Simulation summary

* rhombohedral Bi2Te3 (#166), Ca-for-Bi substitution (CaBi), with the pure elements as reservoirs: HSE06 (remark: not checked against measurements) defect formation enthalpy with the Fermi energy at midgap -2.76 eV, most stable charge state with the Fermi level at midgap -1 e, defect formation energy of the -1 charge state for EF at the valence band edge -2.33 eV
* InAl3As4 (P-43m), Ge on In's site, an ordered alloy, with the pure elements as reservoirs: rev-vdW-DF2 with HSE06 band edges (remark: not checked against measurements) defect formation enthalpy with the Fermi energy at midgap 0.56 eV, most stable charge state with the Fermi level at midgap 1 e
* α-As2Te3, Ag in an interstitial position (Ag_i), with the pure elements as reservoirs: r2SCAN+rVV10 with HSE06 band edges (remark: a lower state may be missing; not checked against measurements) defect formation enthalpy with the Fermi energy at midgap 0.47 eV, most stable charge state with the Fermi level at midgap 1 e
* sphalerite-type CdTe, Hf-for-Cd substitution (HfCd), with the pure elements as reservoirs: r2SCAN+rVV10 with HSE06 band edges (remark: not checked against measurements) defect formation enthalpy with the Fermi energy at midgap 0.32 eV, most stable charge state with the Fermi level at midgap 2 e
* stibnite Sb2S3, Pb-for-Sb substitution (PbSb), on the 4c site with 6 S neighbours at a mean 2.84 Å, with the pure elements as reservoirs: r2SCAN+rVV10 with HSE06 band edges (remark: not checked against measurements) defect formation enthalpy with the Fermi energy at midgap -0.62 eV, most stable charge state with the Fermi level at midgap -1 e
* tellurantimony (Sb2Te3), Pd-for-Sb substitution (PdSb), with the pure elements as reservoirs: r2SCAN+rVV10 with HSE06 band edges (remark: an unsure finite-size correction; not checked against measurements) defect formation enthalpy with the Fermi energy at midgap 0.13 eV, most stable charge state with the Fermi level at midgap -1 e
* Al2SbAs (#115), Sn-for-As substitution (SnAs), an ordered alloy, with the pure elements as reservoirs: rev-vdW-DF2 with HSE06 band edges (remark: not checked against measurements) defect formation enthalpy with the Fermi energy at midgap 1.93 eV, most stable charge state with the Fermi level at midgap -1 e
* Al7BN8 (#8), Ir-for-B substitution (IrB), an ordered alloy, with the pure elements as reservoirs: HSE06 (remark: a hybrid suits this metal reservoir poorly; not checked against measurements) defect formation enthalpy with the Fermi energy at midgap 4.11 eV, most stable charge state with the Fermi level at midgap 0.00 e, defect formation energy of the +2 charge state for EF at the valence band edge 1.11 eV, defect formation energy of the +1 charge state for EF at the valence band edge 2.31 eV, defect formation energy of the 0 charge state for EF at the valence band edge 4.11 eV, defect formation energy of the -1 charge state for EF at the valence band edge 7.10 eV
* Ge4Se3S (#2), P-for-Ge substitution (PGe), an ordered alloy, on the 2i site with 1 S + 2 Se neighbours at a mean 2.53 Å, with the pure elements as reservoirs: HSE06 (remark: not checked against measurements) defect formation enthalpy with the Fermi energy at midgap 1.10 eV, most stable charge state with the Fermi level at midgap 1 e, defect formation energy of the +1 charge state for EF at the valence band edge 0.37 eV, defect formation energy of the -1 charge state for EF at the valence band edge 2.18 eV
* galena (PbS) (#225), Mg in an interstitial position (Mg_i), with the pure elements as reservoirs: rev-vdW-DF2 with HSE06 band edges (remark: a lower state may be missing; not checked against measurements) defect formation enthalpy with the Fermi energy at midgap -0.33 eV, most stable charge state with the Fermi level at midgap 2 e
* 2H-MoTe2 (P63/mmc), interstitial Li, with the pure elements as reservoirs: r2SCAN+rVV10 with HSE06 band edges (remark: a lower state may be missing; not checked against measurements) defect formation enthalpy with the Fermi energy at midgap -0.70 eV, most stable charge state with the Fermi level at midgap 1 e
* ScAl7N8 (#8), Pd in an interstitial position (Pd_i), an ordered alloy, with the pure elements as reservoirs: HSE06 (remark: a lower state may be missing; not converged with the cell's size; a hybrid suits this metal reservoir poorly; not checked against measurements) defect formation enthalpy with the Fermi energy at midgap 4.59 eV, most stable charge state with the Fermi level at midgap 0.00 e, defect formation energy of the 0 charge state for EF at the valence band edge 4.59 eV, defect formation energy of the -2 charge state for EF at the valence band edge 15.03 eV
* BiSbTe3 (#10), Zn in an interstitial position (Zn_i), an ordered alloy, with the pure elements as reservoirs: HSE06 (remark: an unsure finite-size correction; a lower state may be missing; not checked against measurements) defect formation enthalpy with the Fermi energy at midgap 0.04 eV, most stable charge state with the Fermi level at midgap 2 e, defect formation energy of the +2 charge state for EF at the valence band edge -0.59 eV, defect formation energy of the 0 charge state for EF at the valence band edge 0.24 eV
* MgZn7Se8 (#216), S-for-Se substitution (SSe), an ordered alloy, on the 16e site with 3 Zn + 1 Mg neighbours at a mean 2.47 Å, with the pure elements as reservoirs: HSE06 (remark: not checked against measurements) defect formation enthalpy with the Fermi energy at midgap -0.25 eV, most stable charge state with the Fermi level at midgap 0.00 e, defect formation energy of the 0 charge state for EF at the valence band edge -0.25 eV
* GaAl3P4 (#215), Ca-for-Al substitution (CaAl), an ordered alloy, with the pure elements as reservoirs: rev-vdW-DF2 with HSE06 band edges (remark: not converged with the cell's size; not checked against measurements) defect formation enthalpy with the Fermi energy at midgap 1.20 eV, most stable charge state with the Fermi level at midgap -1 e
* trigonal Te (#152), As at a substitutional site (AsTe), with the pure elements as reservoirs: HSE06 (remark: an unsure finite-size correction; not checked against measurements) defect formation enthalpy with the Fermi energy at midgap 0.39 eV
* Al4Sb3As (#215), C-for-Sb substitution (CSb), an ordered alloy, with the pure elements as reservoirs: rev-vdW-DF2 with HSE06 band edges (remark: not checked against measurements) defect formation enthalpy with the Fermi energy at midgap 1.07 eV, most stable charge state with the Fermi level at midgap -1 e
* Mg3CdTe4 (#215), La-for-Cd substitution (LaCd), an ordered alloy, with the pure elements as reservoirs: HSE06 (remark: a lower state may be missing; a hybrid suits this metal reservoir poorly; not checked against measurements) defect formation enthalpy with the Fermi energy at midgap -1.65 eV, most stable charge state with the Fermi level at midgap 1 e, defect formation energy of the +1 charge state for EF at the valence band edge -3.02 eV
* MgAl2O4 spinel, Cd-for-Mg substitution (CdMg), with the pure elements as reservoirs: rev-vdW-DF2 with HSE06 band edges (remark: not checked against measurements) defect formation enthalpy with the Fermi energy at midgap 4.21 eV, most stable charge state with the Fermi level at midgap 0.00 e
* α-Bi2Se3, Au-for-Bi substitution (AuBi), in the growth that favours it most, with chemical potentials relative to the elements of -0.18 eV for Au and -1.09 eV for Bi: r2SCAN+rVV10 with HSE06 band edges (remark: not checked against measurements) defect formation enthalpy with the Fermi energy at midgap 0.90 eV
* bixbyite La2O3, P-for-La substitution (PLa), on the 8a site with 6 O neighbours at a mean 2.45 Å, with the pure elements as reservoirs: rev-vdW-DF2 with HSE06 band edges (remark: not checked against measurements) defect formation enthalpy with the Fermi energy at midgap 4.65 eV, most stable charge state with the Fermi level at midgap 2 e
* MgZnSe2 (P-4m2), Y on Zn's site, an ordered alloy, with the pure elements as reservoirs: r2SCAN+rVV10 with HSE06 band edges (remark: not checked against measurements) defect formation enthalpy with the Fermi energy at midgap -2.22 eV, most stable charge state with the Fermi level at midgap 1 e
* zincblende BAs, Sr-for-B substitution (SrB), with the pure elements as reservoirs: HSE06 (remark: not checked against measurements) defect formation enthalpy with the Fermi energy at midgap 6.06 eV, most stable charge state with the Fermi level at midgap 0.00 e, defect formation energy of the 0 charge state for EF at the valence band edge 6.06 eV, defect formation energy of the -1 charge state for EF at the valence band edge 6.98 eV
* InAl7N8 (#8), Li-for-Al substitution (LiAl), an ordered alloy, on the 2a site with 4 N neighbours at a mean 1.91 Å, with the pure elements as reservoirs: HSE06 (remark: a lower state may be missing; not checked against measurements) defect formation enthalpy with the Fermi energy at midgap 4.21 eV, most stable charge state with the Fermi level at midgap -2 e, defect formation energy of the +4 charge state for EF at the valence band edge 5.29 eV, defect formation energy of the 0 charge state for EF at the valence band edge 6.26 eV, defect formation energy of the -1 charge state for EF at the valence band edge 7.13 eV, defect formation energy of the -2 charge state for EF at the valence band edge 8.75 eV
* InAlP2 (#115), Sb-for-In substitution (SbIn), with the pure elements as reservoirs: HSE06 (remark: not checked against measurements) defect formation enthalpy with the Fermi energy at midgap 2.35 eV, most stable charge state with the Fermi level at midgap 1 e, defect formation energy of the +2 charge state for EF at the valence band edge 0.22 eV, defect formation energy of the +1 charge state for EF at the valence band edge 1.22 eV, defect formation energy of the 0 charge state for EF at the valence band edge 2.57 eV, defect formation energy of the -1 charge state for EF at the valence band edge 4.69 eV
* tetragonal PbTiO3 (P4mm), interstitial Mo, with the pure elements as reservoirs: HSE06 (remark: a lower state may be missing; a hybrid suits this metal reservoir poorly; not checked against measurements) defect formation enthalpy with the Fermi energy at midgap 2.17 eV, most stable charge state with the Fermi level at midgap 4 e, defect formation energy of the +5 charge state for EF at the valence band edge -5.04 eV, defect formation energy of the +4 charge state for EF at the valence band edge -4.07 eV, defect formation energy of the +2 charge state for EF at the valence band edge -0.60 eV, defect formation energy of the +1 charge state for EF at the valence band edge 1.58 eV
* Zn4SeS3 (P-43m), Sn on Zn's site, an ordered alloy, with the pure elements as reservoirs: HSE06 (remark: not checked against measurements) defect formation enthalpy with the Fermi energy at midgap 2.59 eV, most stable charge state with the Fermi level at midgap 1 e, defect formation energy of the +2 charge state for EF at the valence band edge -0.39 eV, defect formation energy of the +1 charge state for EF at the valence band edge 1.08 eV, defect formation energy of the 0 charge state for EF at the valence band edge 2.62 eV
* ferroelectric SrBi2Ta2O9, Hf-for-Sr substitution (HfSr), with the pure elements as reservoirs: r2SCAN with HSE06 band edges (remark: not checked against measurements) defect formation enthalpy with the Fermi energy at midgap -1.72 eV, most stable charge state with the Fermi level at midgap 2 e
* Ga3AlP4 (#215), C-for-Al substitution (CAl), an ordered alloy, with the pure elements as reservoirs: HSE06 (remark: not checked against measurements) defect formation enthalpy with the Fermi energy at midgap 5.00 eV, most stable charge state with the Fermi level at midgap 1 e, defect formation energy of the +1 charge state for EF at the valence band edge 3.86 eV, defect formation energy of the -1 charge state for EF at the valence band edge 6.97 eV
* HfZrO4 (#65), Ag-for-Zr substitution (AgZr), with the pure elements as reservoirs: r2SCAN with HSE06 band edges (remark: not checked against measurements) defect formation enthalpy with the Fermi energy at midgap 10.78 eV, most stable charge state with the Fermi level at midgap -2 e
* trigonal LiNbO3, Br-for-O substitution (BrO), with the pure elements as reservoirs: r2SCAN with HSE06 band edges (remark: not checked against measurements) defect formation enthalpy with the Fermi energy at midgap 3.46 eV, most stable charge state with the Fermi level at midgap 1 e
* HfSiO4 (I41/amd), Nb on Si's site, with the pure elements as reservoirs: rev-vdW-DF2 with HSE06 band edges (remark: not converged with the cell's size; not checked against measurements) defect formation enthalpy with the Fermi energy at midgap 2.65 eV, most stable charge state with the Fermi level at midgap 1 e